Calculated properties

formula	system	functional	remark	result
amorphous SiO2 with 4.1 OH per nm²	reaction O-[C4H12NSi]* + HfCp2Me2 → O-Hf(C5H5)2Me* + [C4H12NSi]Me (HfCp2Me2 = bis(cyclopentadienyl)dimethylhafnium) at a full inhibitor layer of bis(dimethylamino)dimethylsilane (bound by SiMe2(NMe2)2 + H* → SiC4H12N* + C2H7N; 2.1 per nm²), 1.45 nm² cell	HSE06-D3(BJ)//r2SCAN+rVV10	not checked against measurements; a higher saddle may lie on the way; from a constrained structure, not a true saddle; one patch of a glass that a learned potential made; the slab has a lower form	transition-state energy (relative to the separated reactants) 1.99 eV; activation barrier (from the adsorbed state) 2.91 eV
β-Si₃N₄(0001) with surface group densities of 6.0 nm⁻² (OH) and 6.0 nm⁻² (NH)	reaction O-H* + Mo(C6H6)2 → O-Mo(C6H6)(C6H6·H)*, supercell area of 1.50 nm²	ωB97M-V//r2SCAN+rVV10	r2SCAN+rVV10 missed its lab check on barriers; a lower path may exist; a structure isn't fully relaxed; the slab has a lower form	transition-state energy (relative to the separated reactants) 0.93 eV
amorphous HfO2 with 6.7 OH per nm²	reaction Zr(NMe2)4 → ZrC8H24N4(H)* (in which the surface's O-H bond parts, with what it took from the surface in brackets; Zr(NMe2)4 = tetrakis(dimethylamido)zirconium), 1.19 nm² cell	HSE06-D3(BJ)//r2SCAN+rVV10	r2SCAN+rVV10 missed its lab check on barriers; from a constrained structure, not a true saddle; one patch of a glass that a learned potential made	transition-state energy (relative to the separated reactants) -2.45 eV
clean tungsten (110) surface	reaction Mo(cht)(CO)3 → Mo(cht)(CO)2* + CO* (Mo(cht)(CO)3 = tricarbonyl(cycloheptatriene)molybdenum) at a full inhibitor layer of 3-hexyne (bound by hexyne → C6H9* + ½ H2; 3.4 per nm²), supercell area of 1.48 nm²	rev-vdW-DF2//r2SCAN+rVV10	not checked against measurements; an unconfirmed saddle	transition-state energy (relative to the separated reactants) 1.40 eV; activation barrier (from the adsorbed state) 1.92 eV; shift of the transition-state energy by the inhibitor (inhibited less uninhibited surface, each at its best site) 6.62 eV
amorphous Al₂O₃ with 7.2×10¹⁴ OH/cm²	reaction O-H* + MoO2Cl2 → O-MoO2Cl* + HCl at a full inhibitor layer of pivalic acid (bound by tBuCOOH + OH* → C5H9O2* + H2O; 3.6 per nm²), less one molecule per cell,, supercell area of 1.11 nm²	optB88-vdW//r2SCAN+rVV10	not checked against measurements; from a constrained structure, not a true saddle; one patch of a glass that a learned potential made; the slab has a lower form; the true top may be higher	transition-state energy (relative to the separated reactants) -0.18 eV; activation barrier (from the adsorbed state) 0.95 eV
PSG with a 1:8 P:Si atomic ratio (modeled as Si₃₂P₄O₇₄)	reaction Si-O + H2 → Si-H + H-O of one molecule with one Si-O bond, for one 1.63 Å Si–O bond selected for low product energy, attacked Si coordinated by 4 O, leaving O by 2 Si, Si–O–Si angle 156°	r2SCAN+rVV10	barely checked against measurements; the glass is a bond-switching model; probably about 0.2 eV too low, to judge by coupled cluster on molecules	transition-state energy (relative to the free gas and the empty glass) 2.52 eV; activation barrier (from the molecule's lowest state beside the bond) 2.29 eV
bare Ru(0001)	reaction HfCp(NMe2)3 → Hf(C5H5)(NMe2)2* + NMe2* (HfCp(NMe2)3 = (cyclopentadienyl)tris(dimethylamido)hafnium) at a full inhibitor layer of ethanethiol (bound by EtSH → C2H5S* + ½ H2; 6.3 per nm²), 1.57 nm² cell	r2SCAN+rVV10	not checked against measurements; from a constrained structure, not a true saddle	transition-state energy (relative to the separated reactants) 5.20 eV; activation barrier (from the adsorbed state) 5.93 eV; shift of the transition-state energy by the inhibitor (inhibited less uninhibited surface, each at its best site) 7.69 eV
clean TiN (100) facet	reaction Ru(dmbd)(CO)3 → Ru(dmbd)(CO)2* + CO* (Ru(dmbd)(CO)3 = tricarbonyl(2,3-dimethylbutadiene)ruthenium) at a full inhibitor layer of acetylacetone (enol) (bound by Hacac → C5H7O2* + ½ H2; 3.4 per nm²), supercell area of 1.78 nm²	r2SCAN+rVV10	not checked against measurements; from a constrained structure, not a true saddle	transition-state energy (relative to the separated reactants) 3.19 eV; shift of the transition-state energy by the inhibitor (inhibited less uninhibited surface, each at its best site) 4.18 eV